Neutral phosphorus on the ruthenium site (P_{Ru}) in hexagonal ScRuP (space group P6̄2m) (supercell size: 27 atoms, reference: pure elements) was studied in GGA-PBE (remark: doubtful: it includes the strain energy of another functional's geometry), where its defect formation energy equals 1.49 eV.